Simulation summary

pristine Rh(111), ordered monolayer of the thiol C6H5F9S (R-SH → RS* + ½ H2, R = 1H,1H,2H,2H-perfluorohexyl), areal density 3.22 nm⁻², 2-molecule supercell by r2SCAN+rVV10 on rev-vdW-DF2 geometries (remark: not checked against measurements) -> reaction energy per molecule (from the uncoated surface and the gas, negative if favourable) -2.71 eV, work function of the uncoated surface 5.24 eV
adsorbate-free monoclinic ZrO$_{2}$(-111) surface, ordered monolayer of the thiol C11H25NS (R-SH → RS* + H*, R = 11-aminoundecyl, H* on a surface anion), areal density 4.51 nm⁻², 2-molecule supercell by BEEF-vdW on rev-vdW-DF2 geometries (remark: not checked against measurements; protons moved, so the layer isn't quite the equation's product) -> reaction energy per molecule (from the uncoated surface and the gas, negative if favourable) -1.30 eV
pristine Al(111), ordered monolayer of the thiol C6H6S (R-SH → RS* + ½ H2, R = phenyl), areal density 4.84 nm⁻², 2-molecule supercell by rev-vdW-DF2 (remark: not checked against measurements; a thicker slab binds a little more weakly) -> reaction energy per molecule (from the uncoated surface and the gas, negative if favourable) -1.30 eV, reaction energy per area (from the uncoated surface and the gas, negative if favourable) -6.3 eV/nm²